First-principles data

Formula, Space group, System, Functional, Remark, Result
Al4LaBa, P6/mmm, -, r2SCAN, -, mean density of states in a window of roughly ±0.4 eV centred on EF 0.650 states/eV per atom
Ta2TiHfN4, Pmm2, (2+2) SL, PBE, -, mean density of states in a window of roughly ±0.4 eV centred on EF 0.390 states/eV per atom
RuTiSrBaO6, P4mm, (1+1) SL, LDA, doubtful, mean density of states in a window of roughly ±0.4 eV centred on EF 0.371 states/eV per atom; max. atomic spin moment ms 0.000 Bohr magnetons
BiNb3TaAsP2, Pmm2, (1+1) SL, rVV10, -, mean density of states in a window of roughly ±0.4 eV centred on EF 0.382 states/eV per atom
Hf2CN, P4/nmm, 4 + 4 superlattice, PBE, "doubtful: the k-mesh, or the interpolation on it, may be too coarse", mean density of states in a window of roughly ±0.4 eV centred on EF 0.195 states/eV per atom
WTaSe2S2, P3m1, (4+4) SL, LDA, doubtful, mean density of states in a window of roughly ±0.4 eV centred on EF 0.371 states/eV per atom
VW2TiC2, Pm, -, PBE, -, mean density of states in a window of roughly ±0.4 eV centred on EF 0.444 states/eV per atom
Fe3Mn3Ge2, P-6m2, -, PBE, -, mean density of states in a window of roughly ±0.4 eV centred on EF 0.942 states/eV per atom; degree of spin polarisation around EF 10.05 %; max. atomic spin moment ms 1.747 Bohr magnetons
MnSSe, P2/m, -, r2SCAN, -, mean density of states in a window of roughly ±0.4 eV centred on EF 0.252 states/eV per atom; degree of spin polarisation around EF 47.34 %; max. atomic spin moment ms 3.135 Bohr magnetons
TaVC2, R-3m, -, PBE, -, mean density of states in a window of roughly ±0.4 eV centred on EF 0.435 states/eV per atom
Cu4Ag2PtNi, P4/mmm, (1+1) SL, r2SCAN, -, mean density of states in a window of roughly ±0.4 eV centred on EF 0.376 states/eV per atom
FeCoNi, Pmm2, 1 + 1 superlattice, PBE, -, mean density of states in a window of roughly ±0.4 eV centred on EF 1.103 states/eV per atom; degree of spin polarisation around EF -51.65 %; max. atomic spin moment ms 2.452 Bohr magnetons
HfZr2MoN4, Cm, -, SCAN, -, mean density of states in a window of roughly ±0.4 eV centred on EF 0.451 states/eV per atom
PtNiCo2Si4, Pmm2, (1+1) SL, r2SCAN, doubtful, mean density of states in a window of roughly ±0.4 eV centred on EF 0.419 states/eV per atom
HgCdO2, P4/nmm, (4+4) SL, PBEsol, doubtful, mean density of states in a window of roughly ±0.4 eV centred on EF 0.120 states/eV per atom
Pd2GeSi, Pmn21, -, WC, -, mean density of states in a window of roughly ±0.4 eV centred on EF 0.279 states/eV per atom